Computed values

Within r2SCAN meta-GGA, Sn3V (No. 139) (remark: doubtful: differences from other cells or methods may come from unequal k-meshes, smearings or other settings) is found to have a highest spin moment of any atom of 3.091 Bohr magnetons.